## InGa2AlP4 (space group Pm)
PBE results
remark: doubtful
average electron effective mass: 0.18 m0

## MgZn2SeTe2 (space group P3m1)
PBE results
average electron effective mass: 0.10 m0

## Sr3ZrTi2O9 (space group P-3m1)
PBEsol results
average electron effective mass: 0.58 m0

## GaAlN2 (space group R3m), +2% biaxial strain in the (0001) plane
LDA results
average electron effective mass: 0.23 m0

## As4Se4BrClI2, sheet, +1.5% uniaxial strain along a shortest lattice vector
TPSS results
remark: doubtful: the k-points may have missed a band edge, or a crossing of bands
average electron effective mass: 0.40 m0

## CaI2 (space group Pnnm)
PBEsol results
average electron effective mass: 0.63 m0

## La4HfZr2O12 (space group R-3), +2% uniaxial strain along [11-20]
PBEsol results
average electron effective mass: 1.33 m0

## Al2PAs (space group P3m1), +2% uniaxial strain along [0001]
RPBE results
average electron effective mass: 0.35 m0

## rock-salt NaBr (space group Fm-3m)
r2SCAN results
average electron effective mass: 0.33 m0

## AlInPAs (space group R3m), +1.6% biaxial strain in the (11-20) plane
LDA results
average electron effective mass: 0.08 m0

## In2GaAl2N5 (space group R3m)
rVV10 results
average electron effective mass: 0.11 m0

## GeSe, 2D form, on the lattice of GeTe
LAK results
average electron effective mass: 0.14 m0

## FeAlN2O8 (space group C2)
revPBE results
remark: doubtful
average electron effective mass: 4.84 m0

## Si2GeO6 (space group C222), at 20 GPa
r2SCAN results
average electron effective mass: 0.55 m0

## MgSn3Cd2O6 (space group P4mm), at 3 GPa
LDA results
average electron effective mass: 1.29 m0

## ZrTiCo2As2 (space group P-4m2)
r2SCAN+rVV10 results
remark: doubtful
average electron effective mass: 1.93 m0

## Mg2STe (space group P4/mmm)
GLLB-SC results
average electron effective mass: 0.31 m0

## Cd2Zn3S4Se (space group R3m)
PBEsol results
average electron effective mass: 0.12 m0

## BaCaTi2O6 (space group P4/mmm)
r2SCAN results
average electron effective mass: 0.62 m0

## Mg4ZnCdO6 (space group Pm), -1% biaxial strain in the (001) plane
PBEsol results
average electron effective mass: 0.29 m0

## CaPbZr2O6 (space group Pmm2)
r2SCAN+rVV10 results
remark: doubtful
average electron effective mass: 0.85 m0

## LiLaMo2O8 (space group I-4)
PBEsol results
remark: doubtful
average electron effective mass: 2.28 m0

## HfZrTi2O8 (space group Pm)
PBEsol results
average electron effective mass: 1.62 m0

## CdPbO2, 2D form
PBE+D3 results
average electron effective mass: 0.76 m0